r2SCAN+U run on orthorhombic LiFe2GaRh2O8 (P2_12_12_1) (remark: without scattering by spins) finished: lattice thermal conductivity along a at 300 K by the Boltzmann equation in r2SCAN+U = 18.22 W/(m K), lattice thermal conductivity along b at 300 K by the Boltzmann equation in r2SCAN+U = 17.87 W/(m K), lattice thermal conductivity along c at 300 K by the Boltzmann equation in r2SCAN+U = 19.58 W/(m K), lattice thermal conductivity in its best direction at 300 K by the Boltzmann equation in r2SCAN+U = 19.58 W/(m K), mean lattice thermal conductivity with one isotope of each element at 300 K by the Boltzmann equation in r2SCAN+U = 18.62 W/(m K)
r2SCAN+U run on monoclinic LuCu6Ta7O22 (C2) finished: lattice thermal conductivity along a at 300 K by the Boltzmann equation in r2SCAN+U = 1.92 W/(m K), lattice thermal conductivity along b at 300 K by the Boltzmann equation in r2SCAN+U = 1.99 W/(m K), lattice thermal conductivity along c at 300 K by the Boltzmann equation in r2SCAN+U = 2.71 W/(m K), lattice thermal conductivity in its best direction at 300 K by the Boltzmann equation in r2SCAN+U = 2.71 W/(m K), free path beyond which half of the heat is carried at 300 K by the Boltzmann equation in r2SCAN+U = 19.4 nm, mean lattice thermal conductivity with one isotope of each element at 300 K by the Boltzmann equation in r2SCAN+U = 2.21 W/(m K)